formula; symmetry; system; method; remark; result
HfO₂; -; In hopping between interstitial positions, polar orthorhombic, charge state +1; DFT (r2SCAN); this method missed its lab check; diffusion barrier along [0 0 1] 1.31 eV
SnMgCu₂Te₄(103); I4̄, #82; Te-terminated, with Mg beneath, from the bulk band edges; hybrid DFT (HSE06); -; IP 4.97 eV
α-quartz SiO₂; -; As_{Si}–v_{O} complex; hybrid DFT (HSE06); at or just beyond a band edge in HSE06; "(-/2-) defect level above the top of the valence band 7.78 eV; (-/2-) defect level below the bottom of the conduction band 0.01 eV"
In2Se3; Imm2; Se on In's site, in the growth that favours it most; r2SCAN+rVV10 with HSE06 band edges; -; formation energy ΔE_f with the Fermi level at the center of the bandgap 1.43 eV
Y₂CaO₄; Cmcm, #63; Li_{Ca}; r2SCAN with HSE06 band edges; -; "N_unpaired (q = +1) 0.00; N_unpaired (q = 0) 1; N_unpaired (q = -1) 0.00"
In₂AsP; I4̄2d, #122; v_{As}, under the most favorable growth conditions for the defect; r2SCAN+rVV10 with HSE06 band edges; further charges may be stable; "charge-state +3 formation energy (E_F at the VB maximum) 1.49 eV; charge-state +2 formation energy (E_F at the VB maximum) 1.64 eV; charge-state +1 formation energy (E_F at the VB maximum) 1.43 eV; charge-state 0 formation energy (E_F at the VB maximum) 2.26 eV; charge-state -1 formation energy (E_F at the VB maximum) 2.94 eV; charge-state -2 formation energy (E_F at the VB maximum) 4.42 eV"
zincblende InP; -; Cd_{In}–v_{In} complex; hybrid DFT (HSE06); "Cd_In–v_In(0) can rearrange into a lower defect; the host may rearrange around Cd_In–v_In(0); Cd_In–v_In can rearrange into a lower defect; v_In can rearrange into a lower defect"; binding energy E_b (energy cost of separating the pair) for E_F = E_v + E_g/2 1.30 eV
In₄Te₃Se(010); P2/c, #13; In₂TeSe-terminated, with In₂Te₂ beneath; r2SCAN+rVV10; -; electron work function 4.47 eV
α-GeS; -; Geᵢ; DD-RSH-CAM; further charges may be stable; "(4+/2+) defect level above the top of the valence band 0.12 eV; (4+/2+) defect level below the bottom of the conduction band 1.53 eV; (2+/0) defect level above the top of the valence band 0.73 eV; (2+/0) defect level below the bottom of the conduction band 0.92 eV"
α-ZrI₂; -; O_{I}, on the 2e position, fractional coordinates 0.95, 0.25, 0.65; DD-RSH-CAM; -; "(+/0) defect level above the top of the valence band 0.34 eV; (+/0) defect level below the bottom of the conduction band 0.25 eV"
CdHgO₂; C2/m, #12; Cdᵢ; r2SCAN with HSE06 band edges; "further charges may be stable; The perfect crystal gains by a distortion that a defect or a carrier set off in the larger supercell, so it is probably unstable at 0 K, and these numbers are for the undistorted form"; "zero-phonon line (ZPL) for hole capture at q = +1 0.98 eV; relaxation energy E_rel (hole capture, initial charge +1) 0.29 eV; ⟨ħω⟩ (h⁺ capture, initial q = +1) 34 meV; classical hole capture barrier (q = +1) 0.40 eV; peak photon energy emitted if hole capture by the +1 charge state is radiative 0.68 eV; full width at half maximum of the emission band at 300 K for hole capture at charge +1 0.31 eV"
Ba3ZnON2; P4/mmm; O vacancy; r2SCAN with HSE06 band edges; further charges may be stable; "N_unpaired (q = +1) 1; N_unpaired (q = 0) 0.00"